an O vacancy in a stack of monoclinic HfO2(001) between TaC(001) electrodes, 2.1 Å from the electrode's outer plane at interface 1, at a site bonded to 2 Hf + 1 Ta, 7.5×10¹³ per cm² by HSE06 hybrid DFT (remark: one site in one model; includes another atom's leaving its site; only its sign was checked against measurements) => change in the barrier to electrons at the gate electrode (positive when the effective work function goes up) 0.00 eV
interstitial H in a stack of amorphous HfO2 between TaN(001) electrodes with 4.8 more O per nm², 1.8 Å from the electrode's outer plane at interface 1, 8.0×10¹³ per cm² by r2SCAN meta-GGA (remark: one site in one model; only its sign was checked against measurements) => change in the barrier to electrons at the gate electrode (positive when the effective work function goes up) 0.06 eV
H on O's site in a stack of orthorhombic Hf0.5Zr0.5O2 between W(001) electrodes, 1.9 Å from the electrode's outer plane at interface 1, at a site bonded to 2 Hf + 1 W, 7.5×10¹³ per cm² by LAK (remark: one site in one model; only its sign was checked against measurements) => change in the barrier to electrons at the gate electrode (positive when the effective work function goes up) 0.03 eV
interstitial O in a stack of amorphous ZrO2 between TiN(001) electrodes, 1.9 Å from the electrode's outer plane at interface 1, 8.6×10¹³ per cm² by LAK (remark: one site in one model; includes another atom's leaving its site; includes a wider rearrangement of the stack; the oxide holds a little charge at the Fermi level; only its sign was checked against measurements) => change in the barrier to electrons at the gate electrode (positive when the effective work function goes up) 0.08 eV
Cl replacing N in the TiN(001) / a-HfO₂ / TiN(001) stack with 5.2 O atoms per nm² in excess, in the electrode's outer plane at interface 1, at a site bonded to 1 Hf + 5 Ti, 8.6×10¹³ per cm² by LAK (remark: one site in one model; includes another atom's leaving its site; another form of the defect shifts it differently; only its sign was checked against measurements) => change in the barrier to electrons at the gate electrode (positive when the effective work function goes up) -0.32 eV
Si doping on the Hf site in an amorphous HfO₂ capacitor stack with Pt(111) electrodes on both sides, 3.2 Å from the electrode's outer plane at interface 1, in the amorphous HfO2, at a site bonded to 6 O, 9.9×10¹³ per cm² by r2SCAN meta-GGA (remark: one site in one model; another form of the defect shifts it differently; only its sign was checked against measurements) => change in the barrier to electrons at the gate electrode (positive when the effective work function goes up) 0.47 eV
Al on N's site in a stack of orthorhombic Hf0.5Zr0.5O2 between TiN(111) electrodes with 5.6 more O per nm², in the electrode's outer plane at interface 1, at a site bonded to 6 Ti, 6.3×10¹³ per cm² by LAK (remark: one site in one model; the defect moves or rebonds away from this site; the oxide holds a little charge at the Fermi level; only its sign was checked against measurements) => change in the barrier to electrons at the gate electrode (positive when the effective work function goes up) 0.04 eV
N substituting for O in a Ti₃AlC(001)/monoclinic HfO₂(001)/Ti₃AlC(001) stack, 1.7 Å from the electrode's outer plane at interface 1, at a site bonded to 2 Hf + 1 Ti, 7.5×10¹³ per cm² by r2SCAN meta-GGA (remark: one site in one model; the defect moves or rebonds away from this site; only its sign was checked against measurements) => change in the barrier to electrons at the gate electrode (positive when the effective work function goes up) 0.12 eV
Al replacing Hf in the W(110)/m-HfO₂(010)/W(110) MIM stack, 3.0 Å from the electrode's outer plane at interface 1, at a site bonded to 5 O, 9.4×10¹³ per cm² by LAK (remark: one site in one model; only its sign was checked against measurements) => change in the barrier to electrons at the gate electrode (positive when the effective work function goes up) 0.05 eV
Ti-for-Al substitution in the TiN(001)/a-Al₂O₃/TiN(001) stack, 2.0 Å from the electrode's outer plane at interface 1, at a site bonded to 4 O, 8.6×10¹³ per cm² by DFT (PBEsol) (remark: one site in one model; the defect moves or rebonds away from this site; includes a wider rearrangement of the stack; another form of the defect shifts it differently; only its sign was checked against measurements) => change in the barrier to electrons at the gate electrode (positive when the effective work function goes up) 0.53 eV
interstitial F in a stack of amorphous SiO2 between Ru(0001) electrodes with 1.1 more O per nm², 1.7 Å from the electrode's outer plane at interface 1, 10.5×10¹³ per cm² by LAK (remark: one site in one model; only its sign was checked against measurements) => change in the barrier to electrons at the gate electrode (positive when the effective work function goes up) 0.13 eV
N vacancy in a stack of amorphous HfO2 and amorphous SiO2 between TiN(001) electrodes with 1.7 more O per nm², in the electrode's outer plane at interface 1 (with the amorphous HfO2), at a site bonded to 5 Ti, 8.6×10¹³ per cm² by HSE06 hybrid DFT (remark: one site in one model; only its sign was checked against measurements) => change in the barrier to electrons at the gate electrode (positive when the effective work function goes up) -0.08 eV
interstitial F in a stack of amorphous HfO2 between Ru(0001) electrodes, 2.7 Å inside the electrode from interface 1, 10.5×10¹³ per cm² by r2SCAN meta-GGA (remark: one site in one model; only its sign was checked against measurements) => change in the barrier to electrons at the gate electrode (positive when the effective work function goes up) 0.03 eV
Al on N's site in a stack of amorphous SiO2 between TiN(001) electrodes with 1.7 more O per nm², 2.0 Å from the electrode's outer plane at interface 1, at a site bonded to 5 Ti, 8.6×10¹³ per cm² by r2SCAN meta-GGA (remark: one site in one model; the defect moves or rebonds away from this site; only its sign was checked against measurements) => change in the barrier to electrons at the gate electrode (positive when the effective work function goes up) -0.32 eV
N vacancy in a stack of amorphous Al₂O₃ sandwiched between TaN(001) electrodes, in the electrode's outer plane at interface 1, at a site bonded to 1 Al + 5 Ta, 8.0×10¹³ per cm² by r2SCAN meta-GGA (remark: one site in one model; includes a wider rearrangement of the stack; another form of the defect shifts it differently; only its sign was checked against measurements) => change in the barrier to electrons at the gate electrode (positive when the effective work function goes up) 0.02 eV
N vacancy in a stack of amorphous Ta₂O₅ sandwiched between TiN(001) electrodes, 4.2 Å inside the electrode from interface 1, at a site bonded to 6 Ti, 8.6×10¹³ per cm² by LAK (remark: one site in one model; the oxide holds a little charge at the Fermi level; only its sign was checked against measurements) => change in the barrier to electrons at the gate electrode (positive when the effective work function goes up) 0.00 eV
H replacing O in the Mo(110)/m-HfO₂(010)/Mo(110) MIM stack, 1.8 Å from the electrode's outer plane at interface 1, at a site bonded to 2 Hf + 2 Mo, 9.4×10¹³ per cm² by r2SCAN meta-GGA (remark: one site in one model; the defect moves or rebonds away from this site; only its sign was checked against measurements) => change in the barrier to electrons at the gate electrode (positive when the effective work function goes up) 0.01 eV
La on Mo's site in a stack of amorphous Al2O3 between Mo(110) electrodes, 0.8 Å from the electrode's outer plane at interface 1, at a site bonded to 3 Al + 10 Mo, 8.9×10¹³ per cm² by LAK (remark: one site in one model; includes a wider rearrangement of the stack; only its sign was checked against measurements) => change in the barrier to electrons at the gate electrode (positive when the effective work function goes up) -0.46 eV
H on O's site in a stack of amorphous Al2O3 between W(110) electrodes with 6.2 more O per nm², 1.5 Å from the electrode's outer plane at interface 1, at a site bonded to 1 Al + 3 W, 8.8×10¹³ per cm² by r2SCAN meta-GGA (remark: one site in one model; the defect moves or rebonds away from this site; another form of the defect shifts it differently; only its sign was checked against measurements) => change in the barrier to electrons at the gate electrode (positive when the effective work function goes up) 0.19 eV